Computed values

DFT-r2SCAN predicts that a sheet of 2H-WTe2 [P63/mmc] (2 layers) has an ionization potential of 4.76 eV. DFT (LDA) predicts that the (11$\bar{2}$0) NaNbO$_3$ surface [R3c] (5.5 Å film) has an ionization potential of 5.96 eV. DFT (LDA) gives the (11$\bar{2}$0) CdHgSSe surface [P3m1] (4.2 Å film) an ionization potential of 6.06 eV. PBE0@PBE gives the (11$\bar{2}$0) AlBAs$_2$ surface [R3m] (5.5 Å film) an ionization potential of 5.01 eV. optB88-vdW predicts that neutral V$_{\mathrm{B}}$ in a sheet of BN (under +1.6% of biaxial strain in its plane, 32-atom cell) has an ionization potential of 6.20 eV. HSE06@PBE gives the (11$\bar{2}$0) KBiO$_3$ surface [R$\bar{3}$c] (6.0 Å film) an ionization potential of 7.07 eV. DFT-PBE gives the (010) Ga$_2$GeSiO$_7$ surface [Cm] (4.1 Å film) an ionization potential of 6.20 eV. DFT-PBE gives the (001) surface of GeSiO4 [P21/c] (9.4 Å film) an ionization potential of 7.13 eV. DFT (LDA) gives the (001) surface of scheelite SrWO4 [I41/a] (11.8 Å film) an ionization potential of 7.16 eV. HSE06@PBE predicts that a 2D slab of PbSnBr$_4$ [C2/m] (2 layers) has an ionization potential of 6.98 eV. WC predicts that the (11$\bar{2}$0) InGaSb$_2$ surface [P3m1] (8.9 Å film) has an ionization potential of 4.67 eV. DFT-r2SCAN gives the (110) vacancy-ordered double perovskite Cs$_2$PtBr$_6$ surface (15.6 Å film) an ionization potential of 6.64 eV. DFT-PBE gives a sheet of WMoS4 [C2/m] (1 layer) an ionization potential of 5.80 eV. PBE0@PBE predicts that the (010) Zn$_4$S$_3$Se surface [Cm] (3.8 Å film) has an ionization potential of 7.40 eV. DFT-PBE predicts that a (11-20)-oriented Pb3SSeTe surface [P3m1] (4.4 Å film) has an ionization potential of 4.83 eV. DFT-r2SCAN gives the (11$\bar{2}$0) Ca$_2$PI surface [R$\bar{3}$m] (12.9 Å film) an ionization potential of 3.95 eV.